Calculated properties

Compound  Case  Method  Remark  Result
BAs (F-43m) with S on 6.25% of the As sites (2.3×10²¹ cm⁻³)  periodic array of neutral dopants, at the undoped r2SCAN lattice, no spin-orbit coupling  r²SCAN  not checked against measurements  root-mean-square matrix element for electron scattering by dopants, multiplied by the cell volume, at wavevector transfer 1.31 Å⁻¹ and 0.22 eV from the band edge 18 eV Å³
GaN (P63mc) with Sb on 1.39% of the N sites (6.1×10²⁰ cm⁻³)  periodic array of neutral dopants, at the undoped r2SCAN lattice, no spin-orbit coupling  TASK on r2SCAN geometries  not checked against measurements  root-mean-square matrix element for electron scattering by dopants, multiplied by the cell volume, at wavevector transfer 0.40 Å⁻¹ and 0.65 eV from the band edge 57 eV Å³
CdTe (F-43m) with I on 3.12% of the Te sites (4.5×10²⁰ cm⁻³)  periodic array of neutral dopants, at the undoped r2SCAN+rVV10 lattice, no spin-orbit coupling  HSE06 on r2SCAN geometries  not checked against measurements  root-mean-square matrix element for electron scattering by dopants, multiplied by the cell volume, at wavevector transfer 0.48 Å⁻¹ and 1.21 eV from the band edge 4 eV Å³
2H-MoSe2 (P63/mmc) substitutionally doped with tungsten to 6.7×10²⁰ cm⁻³ (4.17% of the molybdenum sites)  layered bulk, periodic dopants (q = 0), undoped r2SCAN+rVV10 cell, w/o SOC  LAK on r2SCAN+rVV10 geometries  not checked against measurements  root-mean-square matrix element for electron scattering by dopants, multiplied by the cell volume, at wavevector transfer 0.63 Å⁻¹ and 0.01 eV from the band edge 6 eV Å³
InGaZnO4 in the R3m structure with 11.1% Mn occupancy of the Ga positions (dopant density 1.4×10²¹ cm⁻³)  periodically doped crystal, Ga and Zn segregated by layer, neutral dopants, cell held at the pristine r2SCAN size and shape, no spin-orbit interaction  r²SCAN  not checked against measurements  root-mean-square matrix element for electron scattering by dopants, multiplied by the cell volume, at wavevector transfer 0.73 Å⁻¹ and 1.51 eV from the band edge 52 eV Å³
rhombohedral (R3m) InGaZnO4 in which 4% of the In is replaced by Ge ([Ge] = 4.9×10²⁰ cm⁻³)  periodically doped crystal, Ga and Zn segregated by layer, neutral dopants, cell held at the pristine r2SCAN size and shape, no spin-orbit interaction  r²SCAN  not checked against measurements  root-mean-square matrix element for electron scattering by dopants, multiplied by the cell volume, at wavevector transfer 0.50 Å⁻¹ and 0.80 eV from the band edge 77 eV Å³
rhombohedral (R3m) InGaZnO4 in which 4% of the Zn is replaced by Sb ([Sb] = 4.9×10²⁰ cm⁻³)  crystal with separate Ga and Zn layers, neutral dopants in a periodic supercell, undoped r2SCAN lattice parameters, Cs site symmetry, without SOC  r²SCAN  not checked against measurements  root-mean-square matrix element for electron scattering by dopants, multiplied by the cell volume, at wavevector transfer 0.50 Å⁻¹ and 0.80 eV from the band edge 180 eV Å³
Zn2SnO4 (P4122) with Ce/(Ce+Zn) = 3.12% (7.7×10²⁰ cm⁻³)  periodic neutral impurity centers, 4 O in the first coordination shell, pristine r2SCAN lattice vectors, non-SOC calculation  TASK on r2SCAN geometries  not checked against measurements; the relaxation didn't fully converge  root-mean-square matrix element for electron scattering by dopants, multiplied by the cell volume, at wavevector transfer 0.63 Å⁻¹ and 1.11 eV from the band edge 48 eV Å³
InN:Si (P63mc, [Si] = 2.0×10²¹ cm⁻³, 6.25% of In sites)  periodic neutral impurities, r2SCAN lattice of the undoped host, spin-orbit coupling neglected  TASK on r2SCAN geometries  not checked against measurements  root-mean-square matrix element for electron scattering by dopants, multiplied by the cell volume, at wavevector transfer 0.55 Å⁻¹ and 1.44 eV from the band edge 36 eV Å³
GaN (P63mc) with Bi on 1.39% of the N sites (6.1×10²⁰ cm⁻³)  periodic array of neutral dopants, at the undoped r2SCAN lattice, no spin-orbit coupling  TASK on r2SCAN geometries  not checked against measurements  root-mean-square matrix element for electron scattering by dopants, multiplied by the cell volume, at wavevector transfer 0.40 Å⁻¹ and 0.65 eV from the band edge 72 eV Å³